First-principles data

1. monoclinic ordered Sn₀.₁₂₅Si₀.₈₇₅ (space group Pm), +1.5% biaxial strain in the (100) plane, other dimensions held: PBE elastic strain energy 6.048 meV per atom, average in-plane stress (tensile positive) 2.830 GPa
2. 2H-CuAlO₂, +1% biaxial strain in the (0001) plane: PBEsol elastic strain energy 1.550 meV per atom
3. RhSn (space group P213), +1% uniaxial strain along [110]: PBEsol elastic strain energy 0.725 meV per atom, uniaxial stress σ (positive in tension) 1.283 GPa
4. tetragonal TiMoAl₆ (space group P4/mmm), +2% uniaxial strain along [001]: LDA (remark: doubtful: it includes the strain energy of another functional's geometry) elastic strain energy 11.12 meV per atom
5. Hf3ZrSe4Te4, sheet, -3% biaxial strain in its plane: PET-OMat-S (machine-learned potential) elastic strain energy 14.03 meV per atom, avg. in-plane σ_2D (tension > 0) -1.723 N/m
6. monoclinic ordered Ge₀.₅Si₀.₅O₂ (space group C2), -1.6% biaxial strain in the (001) plane: LDA elastic strain energy 1.987 meV per atom, average in-plane stress (tensile positive) -1.032 GPa
7. AlGa3P4 (space group P-43m), +3% biaxial strain in the (001) plane: PBEsol elastic strain energy 14.33 meV per atom, average in-plane stress (tensile positive) 3.737 GPa
8. Hf3ZrO8 (space group P-4m2), +3% biaxial strain in the (100) plane: PBEsol elastic strain energy 15.91 meV per atom, average in-plane stress (tensile positive) 7.367 GPa
9. orthorhombic Tl₃NbS₂Se₂ (space group Fmm2), -3.6% biaxial strain in the (001) plane: PET-MAD-S 1.6 (machine-learned potential) elastic strain energy 12.37 meV per atom, average in-plane stress (tensile positive) -1.902 GPa
10. Si3Ge5 (space group Cm), +1% biaxial strain in the (001) plane: Tersoff (force field) elastic strain energy 2.330 meV per atom, average in-plane stress (tensile positive) 1.705 GPa
11. SnS, sheet, +3.2% uniaxial strain along a shortest lattice vector, other dimensions held: LDA elastic strain energy 5.272 meV per atom, uniaxial stress as force per unit width (positive for tension) 1.313 N/m
12. anti-La2O3-type Mg₃Sb₂, -2.25% biaxial strain in the (0001) plane: PBEsol elastic strain energy 8.803 meV per atom, average in-plane stress (tensile positive) -2.528 GPa
13. monoclinic NiAs₂ (space group C2/c), +1% uniaxial strain along [001]: PBE elastic strain energy 1.404 meV per atom, uniaxial stress σ (positive in tension) 2.522 GPa
14. orthorhombic FeCoNi₂ (space group Pmm2), +1.2% biaxial strain in the (100) plane: MACE-MPA-0 (machine-learned potential) elastic strain energy 2.276 meV per atom, average in-plane stress (tensile positive) 2.631 GPa
15. zinc-blende BP (space group F-43m), -0.5% uniaxial strain along [111]: PET-OMat-S (machine-learned potential) elastic strain energy 0.321 meV per atom, uniaxial stress σ (positive in tension) -1.810 GPa
16. SnO, sheet, -3% uniaxial strain along a shortest lattice vector: PET-OMat-S (machine-learned potential) elastic strain energy 0.254 meV per atom, uniaxial stress as force per unit width (positive for tension) -0.151 N/m
17. monoclinic SiO₂ (space group Cc), -3.6% uniaxial strain along [010]: rev-vdW-DF2 elastic strain energy 3.929 meV per atom, uniaxial stress σ (positive in tension) -2.543 GPa
18. karrooite (MgTi2O5) (space group Cmcm), -1% biaxial strain in the (001) plane: PBE elastic strain energy 2.682 meV per atom, average in-plane stress (tensile positive) -3.635 GPa
19. orthorhombic ZrSnO₄ (space group Cmmm), -3% biaxial strain in the (010) plane: PBE elastic strain energy 41.10 meV per atom, average in-plane stress (tensile positive) -18.10 GPa
20. rhombohedral InAlO₃ (space group R3c), +2.25% biaxial strain in the (0001) plane, other dimensions held: PBEsol elastic strain energy 15.51 meV per atom, average in-plane stress (tensile positive) 10.76 GPa
21. Nb2CuCo (space group P4/mmm), -3% uniaxial strain along [110]: MACE-MPA-0 (machine-learned potential) elastic strain energy 3.170 meV per atom, uniaxial stress σ (positive in tension) -2.128 GPa
22. trigonal ordered WS₀.₇₅Se₁.₂₅ (space group P3m1), -3% biaxial strain in the (0001) plane: PBE+D3(BJ) elastic strain energy 29.97 meV per atom, average in-plane stress (tensile positive) -8.778 GPa
23. cubic K₃BiO₃ (space group P2₁3), -2.25% biaxial strain in the (111) plane: PET-OMAD-S+D3(BJ) (machine-learned potential) elastic strain energy 2.153 meV per atom, average in-plane stress (tensile positive) -0.815 GPa
24. InS, two-dimensional (2D) nanosheet, +0.5% biaxial strain in its plane: CHGNet 0.3.0 (machine-learned potential) elastic strain energy 0.120 meV per atom, avg. in-plane σ_2D (tension > 0) 0.067 N/m
25. tetragonal ordered Sc₀.₅In₀.₅N (space group P4/mmm), +0.5% uniaxial strain along [110]: LAK elastic strain energy 0.080 meV per atom, uniaxial stress σ (positive in tension) 1.062 GPa
26. monoclinic Fe₃Co₃PtNi₅ (space group Pm), -2.4% uniaxial strain along [001]: PET-OMat-S (machine-learned potential) elastic strain energy 3.569 meV per atom, uniaxial stress σ (positive in tension) -4.080 GPa
27. orthorhombic Fe₂PtNi₅ (space group Pmm2), +3% uniaxial strain along [001], other dimensions held: EAM (force field) elastic strain energy 6.297 meV per atom, uniaxial stress σ (positive in tension) 5.818 GPa
28. NbRuO4 (space group Cmmm), +0.5% biaxial strain in the (010) plane: PET-MAD-S 1.6 (machine-learned potential) elastic strain energy 1.064 meV per atom, average in-plane stress (tensile positive) 2.961 GPa
29. rhombohedral V₂CO (space group R3̄m), +2% biaxial strain in the (0001) plane, other dimensions held: PBE (remark: doubtful: it includes the strain energy of another functional's geometry) elastic strain energy -4.222 meV per atom
30. orthorhombic CsKPdBr₄ (space group Pmmm), +4.5% shear strain between [100] and [010]: PET-OMat-S (machine-learned potential) elastic strain energy 0.898 meV per atom, shear component of the stress tensor 0.155 GPa
31. monoclinic Cd₄Zn₄STe₇ (space group Cm), +2% biaxial strain in the (100) plane: MACE-MPA-0+D3(BJ) (machine-learned potential) elastic strain energy 4.005 meV per atom, average in-plane stress (tensile positive) 1.037 GPa
32. tetragonal Hf₂Zr₂NbN₅ (space group I4/mmm), -1% biaxial strain in the (110) plane: PET-OMat-S (machine-learned potential) elastic strain energy 4.372 meV per atom, average in-plane stress (tensile positive) -6.122 GPa